cubic LuIr₃B (lutetium iridium boride) (Pm3̄m) by DFT-r2SCAN → net spin moment 0.0 μB per atom
cubic KBeAlF₆ (potassium beryllium aluminum fluoride) (F4̄3m) by DFT-PBE → net spin moment 0.0 μB per atom
orthorhombic Rb₂TlInH₄ (rubidium thallium indium hydride) (Amm2) by DFT-r2SCAN → net spin moment 0.0 μB per atom
CaTiN2 (R-3m) by DFT-PBE → net spin moment 0.0 μB per atom
NaAlGeO4 (P2/m) by r²SCAN+rVV10 → net spin moment 0.0 μB per atom
rhombohedral RbGeH₃ (R3m) by r²SCAN+rVV10 → net spin moment 0.0 μB per atom
AgAl3Te5 (P21) by DFT-r2SCAN → net spin moment 0.0 μB per atom
hexagonal Fe₂Mo₄O₁₅ (iron molybdenum oxide) (P6̄) by r²SCAN+U → net spin moment 0.0 μB per atom
double perovskite ReBa₂LiO₆ by DFT-PBE → net spin moment 0.0 μB per atom
hexagonal Ca₄OCl₆ (P6₃mc) by r²SCAN+rVV10 → net spin moment 0.0 μB per atom
orthorhombic Sr₃Bi₂Mn₂O₉ (strontium bismuth manganese oxide) (Fmm2) by DFT-r2SCAN (remark: the magnetic order is undecided) → net spin moment 0.5 μB per atom
Ba2SrMoO6 (I4/m) by DFT-HSE06 → net spin moment 0.0 μB per atom